Simulation summary

adsorbate-free Co(0001) surface, ordered monolayer of the amine C12H27N (R-NH2 → RNH2*, R = dodecyl), 5.44 molecules per square nanometre, with 2 in the computational cell by optB88-vdW on rev-vdW-DF2 geometries (remark: not checked against measurements; noisy by about 0.05 eV) -> bare-substrate work function 5.24 eV
adsorbate-free Ag(111) surface, ordered monolayer of the thiol C11H24S (R-SH → RS* + ½ H2, R = undecyl), 5.56 molecules per square nanometre, with 2 in the computational cell by rev-vdW-DF2 (remark: not checked against measurements) -> bare-substrate work function 4.77 eV
adsorbate-free Cu(111) surface, ordered monolayer of the thiol C11H24S (R-SH → RS* + ½ H2, R = undecyl), 4.55 molecules per square nanometre, with 1 in the computational cell by BEEF-vdW on rev-vdW-DF2 geometries (remark: not checked against measurements) -> bare-substrate work function 4.98 eV
bare Mo(110), ordered monolayer of the phosphonic acid C18H39O3P (R-PO(OH)2 → RPO3H* + ½ H2, R = octadecyl), 4.77 molecules per nm², 1 per cell by optB88-vdW on rev-vdW-DF2 geometries (remark: not checked against measurements; noisy by about 0.05 eV) -> bare-substrate work function 4.85 eV
adsorbate-free Ir(111) surface, ordered monolayer of the phosphonic acid C8H19O3P (R-PO(OH)2 → RPO3H* + ½ H2, R = octyl), 3.93 molecules per square nanometre, with 1 in the computational cell by rev-vdW-DF2 (remark: not checked against measurements) -> bare-substrate work function 5.78 eV
adsorbate-free W(110) surface, ordered monolayer of the thiol C2H6S (R-SH → RS* + ½ H2, R = ethyl), 4.72 molecules per square nanometre, with 1 in the computational cell by optB88-vdW on rev-vdW-DF2 geometries (remark: not checked against measurements; noisy by about 0.05 eV) -> bare-substrate work function 5.07 eV
adsorbate-free Au(111) surface, ordered monolayer of the phosphonic acid C6H7O3P (R-PO(OH)2 → RPO3H* + ½ H2, R = phenyl), 3.92 molecules per square nanometre, with 2 in the computational cell by optB88-vdW on rev-vdW-DF2 geometries (remark: not checked against measurements; noisy by about 0.05 eV; without the herringbone reconstruction) -> bare-substrate work function 5.51 eV
unfunctionalized TiN(100), ordered monolayer of the thiol C12H10S (R-SH → RS* + ½ H2, R = biphenyl-4-yl), 3.74 molecules per square nanometre, with 1 in the computational cell by optB88-vdW on rev-vdW-DF2 geometries (remark: not checked against measurements; noisy by about 0.05 eV) -> bare-substrate work function 3.20 eV
adsorbate-free Ru(0001) surface, ordered monolayer of the phosphonic acid C6H7O3P (R-PO(OH)2 → RPO3H* + ½ H2, R = phenyl), 4.54 molecules per square nanometre, with 2 in the computational cell by optB88-vdW on rev-vdW-DF2 geometries (remark: not checked against measurements; noisy by about 0.05 eV) -> bare-substrate work function 5.32 eV
adsorbate-free Ta(110) surface, ordered monolayer of the phosphonic acid C6H7O3P (R-PO(OH)2 → RPO3H* + ½ H2, R = phenyl), 5.21 molecules per square nanometre, with 2 in the computational cell by optB88-vdW on rev-vdW-DF2 geometries (remark: not checked against measurements; noisy by about 0.05 eV) -> bare-substrate work function 4.99 eV